According to PET-MAD, harmonic (on a structure that the potential relaxed and DFT didn't), tetragonal Zr2Cu has a wavenumber of the lowest-lying q = 0 optical phonon computed with an ML potential (negative for an unstable mode) of 133 1/cm, a maximum phonon frequency at Γ from a machine-learned interatomic potential (no NAC) of 209 1/cm, a lowest phonon frequency at cell-doubling wavevectors from a machine-learning potential (negative if imaginary) of 37 1/cm, a most negative phonon frequency (MLIP, 0 if no imaginary modes) of 0 1/cm, a MLIP maximum phonon frequency of 209 1/cm and a MLIP-predicted mean phonon wavenumber of 132 1/cm.